Task: estimate the B3LYP-D4/C-PCM with no outer waters result for [Te(HO2)2(OH)2(H2O)] (solvent: water) (distorted square pyramidal, singlet, ligand bound by 2 O, protonated at O ×2; ligand, in any protonation state: peroxide).
Answer: shortest Te–O(ligand) bond length 2.125 Å, longest Te–O_lig bond length 2.131 Å, length of the shortest Te–OH bond 1.967 Å, longest Te–OH bond length 1.974 Å and Te–O(water) bond distance 2.787 Å